DFT results

## bixbyite In2O3 [Ia-3], vacancy of O, charge +1, spin 1/2, about C1 symmetry, nucleus: O with 4 In at 2.15 to 2.28 Å, 2.15 Å from the atom with the most spin
HSE06 results
remark: probably depends on the cell's size
a_iso(¹⁷O): -72.6 MHz
b(¹⁷O) in A∥ = a + 2b: -5.58 MHz
spin-up minus spin-down electron count in the atom's Voronoi cell: 0.049 electrons
s contribution to the site's PAW-sphere spin magnetisation: 0.008 electrons
local p-channel spin population (PAW-sphere projection): 0.024 electrons